First-principles data

1. interstitial O in amorphous InGaZnO4 (cooled at 270 K/ps), at a site where it rests at charge 0 as a peroxide ion, with O bonded to Zn at 2.02 Å, Ga at 2.06 Å, and O bonded to Ga at 1.98 Å, Zn at 2.03 Å: HSE06 hybrid DFT (remark: a learned potential made the glass; not checked against measurements, and a related check on crystals missed; one site in one model; includes a lasting rearrangement of the glass) charge-state transition level (0/-2) referenced to the VBM 1.42 eV
2. substitutional defect Mn_Hf in an unsupported 1T-HfS2 sheet one monolayer thick: rev-vdW-DF2 (remark: such values missed their lab check) charge-state transition level (0/-1) referenced to the VBM 1.05 eV, charge-state transition level (0/-1) under the CBM 0.17 eV, vacuum-referenced (0/-1) charge transition level -5.47 eV, charge-state transition level (-1/-2) referenced to the VBM 1.67 eV, charge-state transition level (-1/-2) under the CBM -0.45 eV, vacuum-referenced (-1/-2) charge transition level -4.85 eV
3. carbon atom replacing sulfur in a free-standing 2H-MoS2 monolayer: r2SCAN+rVV10 (remark: such values missed their lab check) charge-state transition level (0/-1) referenced to the VBM 1.29 eV, charge-state transition level (0/-1) under the CBM 0.48 eV, vacuum-referenced (0/-1) charge transition level -4.87 eV
4. O interstitial in amorphous In-Ga-Zn-O (In:Ga:Zn = 3:1:2), at a site where it rests at charge 0 as a peroxide ion, with O bonded to Ga at 1.95 Å, Zn at 2.38 Å, and O bonded to Zn at 1.98 Å, In at 2.40 Å, In at 2.50 Å: r2SCAN meta-GGA (remark: a learned potential made the glass; not checked against measurements, and a related check on crystals missed; one site in one model; includes a lasting rearrangement of the glass) charge-state transition level (0/-2) referenced to the VBM 0.63 eV